Computed values

Crystal & System & Functional & Remark & Excess activation energy of vacancy-mediated hopping over Ti's own (hop barrier difference less vacancy binding) [eV] \\
\hline
Ru substituted at the Ti position in non-crystalline Ru$_{50}$Ti$_{50}$ & arithmetic mean over sites & RPBE on r2SCAN geometries & the same calculation in r2SCAN missed its lab check; a learned potential made the glass; only 1 site gave a value; sites were chosen for an easy hop of the host's atom & 0.28 \\
In substituted at the Ti position in non-crystalline Ti$_{42}$C$_{17}$N$_{41}$ & arithmetic mean over sites & PBEsol on r2SCAN geometries & not checked against measurements; a learned potential made the glass; some hops differ from the host atom's; some hops end in hardly any well; sites were chosen for an easy hop of the host's atom & -1.51 \\
Y substituted at the Ti position in non-crystalline Ti$_{42}$C$_{17}$N$_{41}$ & arithmetic mean over sites & PBEsol on r2SCAN geometries & not checked against measurements; a learned potential made the glass; some hops differ from the host atom's; some hops end in hardly any well; sites were chosen for an easy hop of the host's atom & -1.60 \\